1. CuHg2InSe4 (I-4), +1% biaxial strain in the (001) plane: HISS computed lowest direct band-gap energy E_dir 0.674 eV, strain energy 1.137 meV per atom, average in-plane normal stress (+ tensile, − compressive) 0.667 GPa
2. CaY2SnO6 (R3), +4.5% biaxial strain in the (10-10) plane, other dimensions held: evGW0@r²SCAN computed lowest direct band-gap energy E_dir 5.313 eV
3. K2NiF4-type Ba2O4Sn, +0.8% biaxial strain in the (001) plane: HSE06 computed lowest direct band-gap energy E_dir 4.666 eV
4. AlBN2 (P3m1), +0.5% biaxial strain in the (0001) plane: HSEsol computed lowest direct band-gap energy E_dir 6.464 eV
5. CaS3Sn (R-3c): r2SCAN computed lowest direct band-gap energy E_dir 0.702 eV; vs expt.: CaS3Sn (orthorhombic, Pnma): band gap = 1.72 eV (film)
6. KBaSF (P4/nmm): LDA computed lowest direct band-gap energy E_dir 2.507 eV
7. NbO4P (Cmcm): HSE06 computed lowest direct band-gap energy E_dir 3.552 eV
8. MgO6V2 (C2/m), +1.6% biaxial strain in the (001) plane: DD-r²SCANH (remark: doubtful: this method may have relaxed the cell to another structure than the given one) computed lowest direct band-gap energy E_dir 5.430 eV
9. ordered Cs1.5K0.5AuAs0.5P0.5 (Pm), +2% biaxial strain in the (001) plane: PBEsol computed lowest direct band-gap energy E_dir 0.853 eV
10. Rb2NaRhI4Br2 (C2/m), at 4 GPa: HISS computed lowest direct band-gap energy E_dir 2.482 eV
11. F3ISn2 (Cmcm): r²SCAN+SOC computed lowest direct band-gap energy E_dir 2.876 eV
12. ordered Mg0.25Cd0.25Hg0.5Se (I-42m), -1.6% uniaxial strain along [100]: GW (G0W0 from r²SCAN) computed lowest direct band-gap energy E_dir 1.057 eV
13. CdIn4P4S (R3m): HSE06 computed lowest direct band-gap energy E_dir 1.287 eV
14. HfSi5C6 (R3): HSE06 computed lowest direct band-gap energy E_dir 2.999 eV
15. beta-O3Te, +1.6% uniaxial strain along [0001]: HSE06 computed lowest direct band-gap energy E_dir 2.806 eV
16. beta-Br2Sr (Fm-3m): DSH+SOC computed lowest direct band-gap energy E_dir 7.146 eV
17. Li2Nb2Se3Te (P3m1): HSE06 computed lowest direct band-gap energy E_dir 1.193 eV
18. O9SnSr3Ti2 (P-3m1): TASK computed lowest direct band-gap energy E_dir 3.562 eV
19. Ga2STe2 (Imm2): WC computed lowest direct band-gap energy E_dir 1.393 eV
20. bixbyite Ga2O3, at 6 GPa: M08-HX computed lowest direct band-gap energy E_dir 8.313 eV; vs expt.: Ga2O3 (β, C2/m) at ambient pressure: smallest direct gap = 4.9 eV (ARPES)
21. Se2SnTe2Zn3 (Amm2): DD-r²SCANH computed lowest direct band-gap energy E_dir 2.090 eV
22. Mg2CdZn2Te5 (I-4m2): HSE06 computed lowest direct band-gap energy E_dir 2.274 eV
23. CGaOY (R-3m), -1.5% uniaxial strain along [1-100]: r2SCAN computed lowest direct band-gap energy E_dir 1.972 eV
24. ordered NaAlS0.5Se1.5 (C2), on the lattice of Ag2Al2SSe3: r2SCAN computed lowest direct band-gap energy E_dir 4.010 eV